RPBE run on Ru diffusion along the Σ3 (112)[1-10] symmetric tilt grain boundary in fcc Cu (remark: the same calculation in r2SCAN missed its lab check; may depend on the cell's width) finished: Em(Ru_i) along [1-10], interstitial or interstitialcy = 0.76 eV